First-principles data

Compound & System & Method & Remark & Reaction energy (each species adsorbed separately) [eV] \\
\hline
splitting of surface-bound Si$_{3}$H$_{8}$ into adsorbed SiH$_{3}$SiHSiH$_{3}$ and one hydrogen adatom on the silicon-terminated (111) face of NiSi$_{2}$ precovered with 15.6 nickel atoms per square nanometer & 1.15 nm² cell & optB88-vdW//rev-vdW-DF2 & not checked against measurements; an adsorbate has partly split; it may split as it lands; the surface itself rearranges; an adsorbed state may be short-lived & 0.66 \\
HCOOH* → HCOO* + H* on Mo(110) already carrying 2.9 × 10¹⁴ (CH$_{3}$)$_{3}$CN/cm² & 1.75 nm² cell & RPBE//rev-vdW-DF2 & not checked against measurements & -1.31 \\
reaction dmap* → CH3N(CH2)CH2CH(CH3)O* + H* on Al/Cu-terminated θ-CuAl2(101) & dmap: 1-dimethylamino-2-propoxide & r2SCAN+rVV10//rev-vdW-DF2 & not checked against measurements; the surface itself rearranges & 0.41 \\
CH$_{3}$CH$_{2}$I* → CH$_{3}$CHI* + H* on Ru(0001) with 2.9 trimethylenemethane units per nm² preadsorbed & 1.02 nm² cell, tmm: trimethylenemethane & r2SCAN+rVV10//rev-vdW-DF2 & not checked against measurements & 0.04 \\